DFT results

Formula	Space group	Case	Method	Electronic density of states near the Fermi level (within about 0.2 eV) [states/eV per atom]
NiCoO2(11-20)	R-3m	5.6 Å slab	GGA-PBE	0.818
Ta2CS	-	(11-20)-oriented film, thickness: approx. 8 Å, indexing: ordered cell	r2SCAN+SOC	0.433